Computed values

Task: estimate the HISS result for As on Ga's site with added H near the interface of Al2O3 on As-terminated In0.5Ga0.5As(001) (distance from interface 1 5.5 Å, within In0.5Ga0.5As, upper (001) face ending in As and adjoining Al2O3) (remark: one site in one model; the passivant doesn't stay bonded at the defect; not checked against measurements).
Answer: passivation energy referenced to molecular H2 (negative = exothermic, EF at mid-gap of In0.5Ga0.5As) 0.18 eV

Q: What does DFT-r2SCAN give for nitrogen substituting for oxygen together with added hydrogen near the amorphous Al2O3/amorphous In3GaZn2O8 interface (2.4 Å into the a-In3GaZn2O8 from interface 1) (remark: one site in one model; includes a wider rearrangement of the stack; its depth differs with its charge; the passivant doesn't stay bonded at the defect; not checked against measurements)?
A: The energy change on passivation, atoms exchanged with H2 molecules, Fermi level at midgap of amorphous In3GaZn2O8 (negative if exothermic) is -0.72 eV.

Q: What does DFT-HSE06 give for an N vacancy with added H near the interface of HfO2 on GaN(0001) (1.5 Å into the GaN from interface 1, the Ga face, (0001), of GaN against HfO2) (remark: one site in one model; the defect moves or rebonds away from this site; includes a wider rearrangement of the stack; the passivant doesn't stay bonded at the defect; its depth differs with its charge; not checked against measurements)?
A: The passivation energy referenced to molecular H2 (negative = exothermic, EF at mid-gap of GaN) is -1.08 eV.

Task: estimate the HISS result for aluminum substituting for gallium together with added hydrogen near the amorphous Al2O3/amorphous InGaZnO4 interface (2.6 Å into the a-InGaZnO4 from interface 2) (remark: one site in one model; not checked against measurements).
Answer: energy change on passivation, atoms exchanged with H2 molecules, Fermi level at midgap of amorphous InGaZnO4 (negative if exothermic) -2.40 eV

Q: What does DFT-HSE06 give for near-interface C_O after H addition in a stack of amorphous Al2O3 on (001)-oriented bixbyite In2O3 (0.4 Å into the a-Al2O3 from interface 1) (remark: one site in one model; the defect moves or rebonds away from this site; the passivant doesn't stay bonded at the defect; a nearby site is lower; a lower state of another sort isn't counted; includes a wider rearrangement of the stack; an unsure charge correction; its depth differs with its charge; not checked against measurements)?
A: The ΔE_rxn of passivation at EF = (Ec + Ev)/2 of bixbyite In2O3 (reference: H2 molecules, negative = exothermic) is -1.77 eV.

Task: estimate the HISS result for a Si dangling bond (backed by three Si) with added H near the interface of HfO2/SiO2 on Si(001) (0.7 Å into the Si from interface 4, the lower (001) face of Si against SiO2) (remark: one site in one model; a lower structure may be missing; the same calculation in HSE06 missed its lab check).
Answer: ΔE_pass (molecular H2 reference, EF at Si midgap, negative if exothermic) -1.11 eV